LaRuCu (Imma) | DFT-r2SCAN | interband imaginary permittivity ε″ at 3 eV: 19 | interband imaginary permittivity ε″ at 5 eV: 8.7
Pt<sub>3</sub>Au (R-3m) | DFT-r2SCAN | interband imaginary permittivity ε″ at 3 eV: 11 | interband imaginary permittivity ε″ at 5 eV: 4.5
Hf<sub>4</sub>InAlC<sub>2</sub> (P-6m2) | DFT-r2SCAN | interband imaginary permittivity ε″ at 3 eV: 14 | interband imaginary permittivity ε″ at 5 eV: 9.2
Ca<sub>5</sub>In (P4/mmm) | DFT-r2SCAN | interband imaginary permittivity ε″ at 3 eV: 3.4 | interband imaginary permittivity ε″ at 5 eV: 3.0
BaLaIn<sub>4</sub> (F-43m) | DFT-r2SCAN | interband imaginary permittivity ε″ at 3 eV: 16 | interband imaginary permittivity ε″ at 5 eV: 4.5
W2MoMnB4 (Pmm2) | DFT-r2SCAN | interband imaginary permittivity ε″ at 0.5 eV: 65 | interband imaginary permittivity ε″ at 0.75 eV: 52 | interband imaginary permittivity ε″ at 1 eV: 46 | interband imaginary permittivity ε″ at 1.25 eV: 35 | interband imaginary permittivity ε″ at 1.5 eV: 30 | interband imaginary permittivity ε″ at 2 eV: 23
Hf<sub>3</sub>Zr<sub>3</sub>NbN<sub>8</sub> (R-3m) | DFT-r2SCAN | interband imaginary permittivity ε″ at 0.5 eV: 59 | interband imaginary permittivity ε″ at 0.75 eV: 30 | interband imaginary permittivity ε″ at 1 eV: 14 | interband imaginary permittivity ε″ at 1.25 eV: 11 | interband imaginary permittivity ε″ at 1.5 eV: 5.5 | interband imaginary permittivity ε″ at 2 eV: 1.6
Mn<sub>2</sub>RhGe (F-43m) | DFT-r2SCAN | interband imaginary permittivity ε″ at 0.5 eV: 36 | interband imaginary permittivity ε″ at 0.75 eV: 26 | interband imaginary permittivity ε″ at 1 eV: 18 | interband imaginary permittivity ε″ at 1.25 eV: 16 | interband imaginary permittivity ε″ at 1.5 eV: 17 | interband imaginary permittivity ε″ at 2 eV: 14
TaTeS (P2<sub>1</sub>/m) | r²SCAN+rVV10 | interband imaginary permittivity ε″ at 3 eV: 6.8 | interband imaginary permittivity ε″ at 5 eV: 8.3
MgPtGa4 (Cmcm) | DFT-r2SCAN | interband imaginary permittivity ε″ at 0.5 eV: 94 | interband imaginary permittivity ε″ at 0.75 eV: 74 | interband imaginary permittivity ε″ at 1 eV: 58 | interband imaginary permittivity ε″ at 1.25 eV: 42 | interband imaginary permittivity ε″ at 1.5 eV: 30 | interband imaginary permittivity ε″ at 2 eV: 30
La<sub>6</sub>GeSb<sub>2</sub>Se<sub>3</sub> (C2/m) | r²SCAN+rVV10 | interband imaginary permittivity ε″ at 3 eV: 7.8 | interband imaginary permittivity ε″ at 5 eV: 8.0
Ca3Ag2Zn (P4/mmm) | DFT-r2SCAN | interband imaginary permittivity ε″ at 3 eV: 5.7 | interband imaginary permittivity ε″ at 5 eV: 3.0
Cu<sub>4</sub>Au<sub>4</sub>In (I4/m) | DFT-r2SCAN | interband imaginary permittivity ε″ at 0.5 eV: 117 | interband imaginary permittivity ε″ at 0.75 eV: 61 | interband imaginary permittivity ε″ at 1 eV: 31 | interband imaginary permittivity ε″ at 1.25 eV: 20 | interband imaginary permittivity ε″ at 1.5 eV: 9.4 | interband imaginary permittivity ε″ at 2 eV: 7.3
Ca<sub>4</sub>Ru (Ibam) | r²SCAN+rVV10 | interband imaginary permittivity ε″ at 3 eV: 4.7 | interband imaginary permittivity ε″ at 5 eV: 2.5
LaPd15Bi4 (P4/mmm) | DFT-r2SCAN | interband imaginary permittivity ε″ at 0.5 eV: 78 | interband imaginary permittivity ε″ at 0.75 eV: 42 | interband imaginary permittivity ε″ at 1 eV: 32 | interband imaginary permittivity ε″ at 1.25 eV: 25 | interband imaginary permittivity ε″ at 1.5 eV: 24 | interband imaginary permittivity ε″ at 2 eV: 31
La<sub>2</sub>PdPtSn<sub>4</sub> (Pm) | DFT-r2SCAN | interband imaginary permittivity ε″ at 0.5 eV: 42 | interband imaginary permittivity ε″ at 0.75 eV: 29 | interband imaginary permittivity ε″ at 1 eV: 18 | interband imaginary permittivity ε″ at 1.25 eV: 16 | interband imaginary permittivity ε″ at 1.5 eV: 19 | interband imaginary permittivity ε″ at 2 eV: 19
Ta<sub>3</sub>W<sub>13</sub> (Amm2) | DFT-r2SCAN | interband imaginary permittivity ε″ at 3 eV: 20 | interband imaginary permittivity ε″ at 5 eV: 19
La<sub>2</sub>Zn<sub>3</sub>In<sub>2</sub> (C2/m) | DFT-r2SCAN | interband imaginary permittivity ε″ at 3 eV: 12 | interband imaginary permittivity ε″ at 5 eV: 7.0
Na<sub>2</sub>Cu<sub>2</sub>Se<sub>3</sub> (C2/m) | DFT-r2SCAN | interband imaginary permittivity ε″ at 0.5 eV: 15 | interband imaginary permittivity ε″ at 0.75 eV: 6.7 | interband imaginary permittivity ε″ at 1 eV: 4.7 | interband imaginary permittivity ε″ at 1.25 eV: 5.4 | interband imaginary permittivity ε″ at 1.5 eV: 6.1 | interband imaginary permittivity ε″ at 2 eV: 2.6
HP-LaPdSn | DFT-r2SCAN | interband imaginary permittivity ε″ at 0.5 eV: 16 | interband imaginary permittivity ε″ at 0.75 eV: 32 | interband imaginary permittivity ε″ at 1 eV: 36 | interband imaginary permittivity ε″ at 1.25 eV: 25 | interband imaginary permittivity ε″ at 1.5 eV: 31 | interband imaginary permittivity ε″ at 2 eV: 21
SrYAg<sub>2</sub> (Amm2) | DFT-r2SCAN | interband imaginary permittivity ε″ at 0.5 eV: 71 | interband imaginary permittivity ε″ at 0.75 eV: 60 | interband imaginary permittivity ε″ at 1 eV: 31 | interband imaginary permittivity ε″ at 1.25 eV: 25 | interband imaginary permittivity ε″ at 1.5 eV: 14 | interband imaginary permittivity ε″ at 2 eV: 8.6
La2Au3SnGe4 (P-4m2) | DFT-r2SCAN | interband imaginary permittivity ε″ at 3 eV: 15 | interband imaginary permittivity ε″ at 5 eV: 6.8
Mg3Ag5 (Cmmm) | DFT-r2SCAN | interband imaginary permittivity ε″ at 0.5 eV: 55 | interband imaginary permittivity ε″ at 0.75 eV: 15 | interband imaginary permittivity ε″ at 1 eV: 5.9 | interband imaginary permittivity ε″ at 1.25 eV: 3.5 | interband imaginary permittivity ε″ at 1.5 eV: 3.0 | interband imaginary permittivity ε″ at 2 eV: 5.5
Nb<sub>5</sub>Ga<sub>2</sub>Al (I4/mcm) | DFT-r2SCAN | interband imaginary permittivity ε″ at 0.5 eV: 50 | interband imaginary permittivity ε″ at 0.75 eV: 32 | interband imaginary permittivity ε″ at 1 eV: 35 | interband imaginary permittivity ε″ at 1.25 eV: 34 | interband imaginary permittivity ε″ at 1.5 eV: 26 | interband imaginary permittivity ε″ at 2 eV: 21